Simulation summary

compound; symmetry; case; method; remark; volume change per Zn atom (from the pure host) [Å³]
Ge; Fd-3m; ordered alloy with Zn on 1 of 16 Ge sites, neutral Ge15Zn cell of symmetry F-43m; DFT (r2SCAN); good to about 1 Å³; -0.5